Computed values

## Ga_i in a-SiCN:H ([H] = 21 at.%), defect charge +1, EF at mid-gap, mean over cells (lowest-energy site in each)
PBEsol on r²SCAN geometries results
remark: not checked against measurements; the glass is a bond-switching model; the guest binds to a flaw of the glass in some cells; the glass settled further in some cells
E_sol vs. bulk Ga: 0.22 eV
solution energy relative to a free Ga atom: -2.84 eV

## an extra Au atom in amorphous As2Se3, charge +3, Fermi level at mid-gap, mean over cells' lowest sites
r²SCAN results
remark: not checked against measurements; a learned potential made the glass; the guest binds to a flaw of the glass in some cells
E_sol vs. bulk Au: 2.11 eV
solution energy relative to a free Au atom: -1.32 eV